1. hexagonal BP (P6̄m2), neutral V(B) (site 2 of 2), 36-atom cell: rev-vdW-DF2 mean radial displacement of the defect's first coordination shell (positive outward) -0.092 Å, largest host-atom relaxation distance 0.093 Å
2. wurtzite BN, neutral V(N), under +1.5% of biaxial strain in the (0001) plane, 36-atom cell: GGA-PBEsol mean radial displacement of the defect's first coordination shell (positive outward) 0.055 Å, largest host-atom relaxation distance 0.065 Å